Q: What does MACE-MPA-0 (machine-learned potential) give for TaCo2In (Fm-3m) (on the lattice of TaRu2In) (remark: without LO-TO splitting)?
A: The highest Γ-point phonon frequency is 155 1/cm.

Task: estimate the DFT (r2SCAN) result for Sr2PtSe (P4/mmm, No. 123).
Answer: frequency of the lowest Γ-point optical mode (negative values denote imaginary frequencies) 46.06 1/cm, directionally averaged lattice thermal conductivity κ_L at 300 K 5.519 W/m·K, phonon thermal conductivity perpendicular to the c-axis at 300 K 5.655 W/m·K, lattice thermal conductivity κ_L along c at 300 K 5.249 W/m·K and isotopically pure lattice thermal conductivity κ_pure at 300 K, averaged over x, y and z 5.634 W/m·K

Q: What does TASK give for Al2Se5 (I4/m, No. 87)?
A: The calculated electronic band gap is 2.2 eV.

Q: What does DFT (PBEsol) give for TaNiSi (F-43m, No. 216) (under biaxial strain of -1% in the (001) plane)?
A: The resistivity–mean free path product in the basal plane is 9.048 10⁻¹⁶ Ω m², the c-axis resistivity–mean free path product is 9.585 10⁻¹⁶ Ω m², the strain energy is 2.812 meV atom⁻¹ and the average in-plane stress (σ_xx + σ_yy)/2 (tensile > 0) is -3.113 GPa.

Q: What does N12-SX give for Al4N3P (P-43m) (+2.25% biaxial strain in the (001) plane, other dimensions held)?
A: The calculated electronic band gap is 0.5 eV.

Task: estimate the mTASK result for BaCoCu2O4 (P4/mmm) (on the lattice of SrCoCu2O4).
Answer: net magnetic moment μ 0.3 Bohr magnetons per atom

Q: What does DFT (r2SCAN) give for Sc4AlGa3 (Cm)?
A: The cell volume per atom is 20 Å3/atom.

Q: What does DFT (PBEsol) give for AlB4N3P2 (R3m) (-2% biaxial strain in the (0001) plane)?
A: The frequency of the lowest Γ-point optical mode (negative values denote imaginary frequencies) is 149.8 1/cm.